Calculated properties

When InAlSb2 in P-4m2 (-1% biaxial strain in the (001) plane) is calculated with HSE06, the calculated minimum direct energy gap is 1.189 eV.
When CdO (cadmium oxide) in F4̄3m (under 6 GPa pressure) is calculated with TPSSh, the calculated minimum direct energy gap is 0.460 eV. In the lab, CdO (Fm-3m) at ambient pressure shows a smallest direct gap of 2.28 eV.
When Ca₃Sb₂S₄Te₂ in R3̄m is calculated with B1WC, the calculated minimum direct energy gap is 1.679 eV.
When Mg₃ZnO₄ in P6̄m2 is calculated with HSE06, the calculated minimum direct energy gap is 4.399 eV.
We ran LDA on HfTiS₄ in P3̄m1 and found that its calculated minimum direct energy gap is 0.383 eV.
When RbCsI2Se6 in Pm is calculated with PBE0 (remark: doubtful), the calculated minimum direct energy gap is 1.470 eV.
When Cd₃Zn₂STe₄ in Cm ((010) in-plane biaxial strain of -1.2%) is calculated with vdW-DF3-opt2, the calculated minimum direct energy gap is 0.666 eV.
When VRhSn in F4̄3m (using the TaRhSn cell parameters) is calculated with GW (G0W0 from r2SCAN), the calculated minimum direct energy gap is 1.318 eV.
We ran MS-B86bl on AlB₂N₃ in Cm (under 16 GPa pressure) and found that its calculated minimum direct energy gap is 3.541 eV.
We ran WC on BaInGaTe4 in P-42m and found that its calculated minimum direct energy gap is 0.861 eV.
We ran evGW@r2SCAN on Cu₂GaAlS₄ in I4̄2m and found that its calculated minimum direct energy gap is 2.189 eV.
When Be₂ZnSe₂Te in I4̄m2 is calculated with HSEsol, the calculated minimum direct energy gap is 3.029 eV.
We ran optB88-vdW on TiGeO₄ in I4₁/a and found that its calculated minimum direct energy gap is 2.665 eV.
We ran HSE06+D3(BJ) on In₂Ga₂Se₃Te in R3m and found that its calculated minimum direct energy gap is 1.146 eV and its hole effective mass mh* harmonically averaged over directions is 0.247 m_e.
When Rb2GeF2Cl4 in C2/m is calculated with WC, the calculated minimum direct energy gap is 3.256 eV.
We ran PBEsol on AlYO₃ in P2₁/m and found that its calculated minimum direct energy gap is 2.806 eV.
We ran LDA on Ti₂N₂O in I4/mmm and found that its calculated minimum direct energy gap is 0.950 eV.
We ran vdW-DF3-opt1 on Sr3ZnN2O in P4/mmm (on the lattice of Ba3ZnN2O) and found that its calculated minimum direct energy gap is 0.637 eV.
We ran AM05 on K₃TaSeTe₃ in R3m (uniaxial strain ε = +2.4% along [11̄00]) and found that its calculated minimum direct energy gap is 1.369 eV.
We ran HISS+SOC on Na₂CdSnTe₄ in I4̄ (using the Na₂ZnSnTe₄ cell parameters) and found that its calculated minimum direct energy gap is 2.154 eV.
When thortveitite-type scandium pyrogermanate is calculated with SCAN0, the calculated minimum direct energy gap is 7.441 eV.
We ran LC-ωPBE on MgSnF₆ (magnesium hexafluorostannate) in Fm3̄m (under 16 GPa pressure) and found that its calculated minimum direct energy gap is 14.47 eV.
When Sr₂Cu₂SSeF₂ in P4mm is calculated with EV93, the calculated minimum direct energy gap is 1.894 eV.
We ran rVV10 on Sc₂GeSb₂Te₇ in P3̄m1 and found that its calculated minimum direct energy gap is 0.531 eV.